First-principles data

We ran SevenNet-0+D3(BJ) (machine-learned potential) on rhombohedral ordered AlP<sub>0.5</sub>As<sub>0.5</sub> in R3m, rhombohedral (remark: without LO-TO splitting) and found that its highest optical phonon frequency at Γ is 407 1/cm.

When monoclinic ordered Hf<sub>0.25</sub>Zr<sub>0.75</sub>O<sub>2</sub> in C2/m, monoclinic is calculated with SevenNet-0 (machine-learned potential), the formation energy is -3.4 eV/atom.

We ran GW (G₀W₀@PBE) on tetragonal ordered Sc<sub>0.5</sub>In<sub>0.5</sub>N in P4/mmm, tetragonal (-1% strain applied along the [110] axis) and found that its calculated band gap is 1.0 eV.

When orthorhombic ordered Sn<sub>0.25</sub>Ge<sub>0.25</sub>Si<sub>0.5</sub>O<sub>2</sub> in Cmm2, orthorhombic is calculated with SevenNet-l3i5 (machine-learned potential), the bulk modulus B<sub>0</sub> is 224 GPa.